crystal & system & theory & remark & mean initial-state ΔBE(Si 2p) relative to the Si interior average [eV] & minimum initial-state Si 2p core-level shift relative to the mean line inside the Si [eV] & highest Si 2p binding energy shift in the initial-state approximation, referenced to the average inside the silicon [eV] \\
\hline
Si(001)-supported HfO$_2$/SiO$_2$ containing Al dopants & model's 2 Si atoms bonded to three Si and one H in the Si in a stack & PBEsol on HSE06 geometries & atoms' shifts narrowly missed their lab check; one small model of the interface; the frozen core made Si's shifts 12% too large in test molecules & -0.32 & -0.32 & -0.32 \\